Simulation summary

monoclinic Ag₃NaSe₂ (C2/m) / HSE / calculated band gap: 0.51 eV